Compound	Case	Functional	Remark	⟨d(O–Ti)⟩ for bonds to the surface [Å]	Mean Q<sub>Bader</sub> of a molecule's largest adsorbed fragment [e]	Change in cell dipole moment relative to the uninhibited surface, positive with the positive end outward [e Å]
clean TiN(100) surface	full inhibitor layer of HCOOH (bound by HCOOH → CHO2* + ½ H2), 1.78 nm² supercell, coverage of 5.6 molecules/nm²	r²SCAN+rVV10	its electronic state is in doubt	2.06	-0.69	-0.75
non-crystalline TiO<sub>2</sub> with 4.1 surface OH groups per square nanometer	full inhibitor layer of butylphosphonic acid (bound by BuPO3H2 + OH* → PC4H10O3* + H2O), 1.46 nm² supercell, coverage of 3.4 molecules/nm²	r²SCAN+rVV10	one patch of a glass that a learned potential made; some protons have moved	2.09	-0.64	0.60
bare C54-TiSi2(001)	inhibitor layer of butylphosphonic acid (bound by BuPO3H2 → PC4H10O3* + H*), 1.57 nm² cell, 0.6 molecules per nm²	r²SCAN+rVV10	sensitive to the site; the slab has a lower form	2.03	-0.76	0.35